HSE06 hybrid DFT run on BaLa2Se3 (P-3m1), (10-10) surface, 15.0 Å film finished: density of states within about 0.2 eV of the Fermi level = 0.450 states/eV per atom
r2SCAN+D3(BJ) run on NpSe3 (P21/m), sheet, 1 layer finished: density of states within about 0.2 eV of the Fermi level = 0.419 states/eV per atom, spin polarisation near the Fermi level = 100 %, largest spin moment on one atom = 3.073 μB
HSE06+D3(BJ) run on WSeTe (C2/m), sheet, 1 layer finished: density of states within about 0.2 eV of the Fermi level = 0.174 states/eV per atom
HSEsol run on TiVC2 (P63/mmc) finished: density of states within about 0.2 eV of the Fermi level = 0.502 states/eV per atom
HSE06 hybrid DFT run on Rh4Ni(110) surface (I4/m), 12.5 Å film finished: density of states within about 0.2 eV of the Fermi level = 1.015 states/eV per atom
r2SCAN meta-GGA run on K3WS4(001) surface (I-43m), 15.2 Å film finished: density of states within about 0.2 eV of the Fermi level = 0.743 states/eV per atom
AM05 run on HfTiSi (P4/nmm) finished: density of states within about 0.2 eV of the Fermi level = 0.808 states/eV per atom
r2SCAN meta-GGA run on V4W5 (C2/m), (001) surface, 19.5 Å film finished: density of states within about 0.2 eV of the Fermi level = 0.772 states/eV per atom